Simulation summary

## isolated platinum adatom on the (100) surface of copper subjected to 1.5% tensile biaxial strain
transition-state theory on PBEsol with r²SCAN+rVV10's prefactor results
remark: not checked against measurements; the prefactor is assumed, and may be tenfold off
exchange frequency per pathway with a surface atom at 25 °C: 56 s⁻¹
exchange frequency per pathway with a surface atom at 100 °C: 7800 s⁻¹
exchange frequency per pathway with a surface atom at 250 °C: 2.2e+06 s⁻¹
exchange frequency per pathway with a surface atom at 400 °C: 4.9e+07 s⁻¹